formula, system, functional, result
aqueous [Pb(C2H3O2)(H2O)3]⁺, "roughly square pyramidal, singlet, ligand bound by 2 carboxyl O; ligand, in any protonation state: acetate", ωB97M-V/SMD//B3LYP-D4 with no outer waters, IAO net charge q(Pb) 1.33 e; intrinsic atomic orbital charge on the acetate ligand -0.67 e; mean IAO charge of the aqua ligands 0.11 e; intrinsic atomic orbital (IAO) charge of the most positive hydrogen 0.427 e
aqueous [Pb(NH3)(OH)(H2O)2]⁺, "distorted seesaw, singlet", ωB97M-V/SMD//B3LYP-D4 with no outer waters, IAO net charge q(Pb) 1.24 e; intrinsic atomic orbital charge on the ammonia ligand 0.22 e; mean IAO charge of the aqua ligands 0.10 e; net IAO charge on coordinated hydroxide -0.66 e; intrinsic atomic orbital (IAO) charge of the most positive hydrogen 0.423 e